Calculated properties

With DFT (r2SCAN), we obtain for the S atom at the [1-210]-axis symmetric tilt grain boundary on the (20-21) plane of hcp Ru (1 solute atom per 0.72 nm²) (remark: not checked against measurements; the host has moments that may be an artifact) a ΔE_seg,FS from substitutional bulk Ru, minimum-energy site on either fracture surface, negative if bound of -5.13 eV.